DFT results

At the DFT (LDA) level, the (11-20) surface of w-BN (P63mc) (6.4 Å film) shows an E_vac − E_VBM of 6.79 eV.

According to DFT-PBE, a freestanding sheet of BiIn2SbTe6 (remark: doubtful) has an E_vac − E_VBM of 5.14 eV.

According to PBE+D3, an ordered In0.75Ga0.25P(11-20) slab (R3m) (10.2 Å thick) has an E_vac − E_VBM of 5.07 eV.

According to DFT-PBE, a zinc germanium dinitride(11-20) slab (R3m) (9.7 Å thick) has an E_vac − E_VBM of 5.34 eV.

According to HSE06@PBE, an alpha-cristobalite-like carbon dioxide(100) slab (6.1 Å thick) has an E_vac − E_VBM of 10.80 eV.

According to HSE06@PBE, a freestanding sheet of MoSeTe (remark: doubtful) has an E_vac − E_VBM of 5.58 eV.

According to DFT-r2SCAN, a rock-salt lead monoselenide(001) slab (9.4 Å thick) has an E_vac − E_VBM of 4.63 eV.

According to DFT (LDA), a freestanding sheet of Bi3SbSe3Te3 (Cm) (2L) (remark: doubtful) has an E_vac − E_VBM of 5.21 eV.

According to PBE+D3(BJ), a KLaC2O6(100) slab (Pmn21) (5.1 Å thick) has an E_vac − E_VBM of 5.77 eV.

At the optB88-vdW level, an ordered PbS0.5Se0.5(11-20) slab (P3m1) (10.4 Å thick) shows an E_vac − E_VBM of 4.61 eV.

According to revPBE+D3, a Cd3SeTe2(11-20) slab (P3m1) (6.9 Å thick) has an E_vac − E_VBM of 5.30 eV.

At the DFT-PBEsol level, a matlockite-type BaFCl(100) slab (6.5 Å thick) shows an E_vac − E_VBM of 5.84 eV.

At the PBE+D3(BJ) level, a freestanding sheet of ordered WS1.5Te0.5 (Pmn21) (2L) (remark: doubtful) shows an E_vac − E_VBM of 5.74 eV.

According to TPSS, a (010) slab of karrooite (magnesium dititanate) (Cmcm) (9.8 Å thick) has an E_vac − E_VBM of 7.63 eV.

According to PBE+D3(BJ), a freestanding sheet of HfSn3Se8 (P-3m1) (1 monolayer) has an E_vac − E_VBM of 5.97 eV.

At the DFT-PBE level, an AgScS2(11-20) slab (R3m) (5.6 Å thick) shows an E_vac − E_VBM of 5.65 eV.

At the PBE+rVV10L level, a freestanding sheet of 3R-zirconium(II) chloride (5L) (remark: doubtful) shows an E_vac − E_VBM of 3.91 eV.

At the PBE+D3(BJ) level, a (11-20) film of Cs2O (about 8 Å thick) shows an E_vac − E_VBM of 2.02 eV.

At the SCAN level, a sheet of Hf2Sn2Se5S3 shows an E_vac − E_VBM of 6.34 eV.

At the PBE+D3(BJ) level, a freestanding sheet of ordered In0.75Ga0.25Se (Pm) (1 monolayer) (remark: doubtful) shows an E_vac − E_VBM of 6.00 eV.

At the DFT (LDA) level, a freestanding sheet of GeBi2Se2Te2 (R3m) (1 monolayer) (remark: doubtful) shows an E_vac − E_VBM of 5.23 eV.

At the DFT-PBE level, the (11-20) surface of MgZn3S3Se (R3m) (3.9 Å film) shows an E_vac − E_VBM of 6.22 eV.

According to PBE0, the (110) surface of xenotime YPO4 (I41/amd) (7.3 Å film) has an E_vac − E_VBM of 8.85 eV.

According to DFT-PBE, an In2GaSb3(010) slab (Imm2) (20.7 Å thick) has an E_vac − E_VBM of 4.42 eV.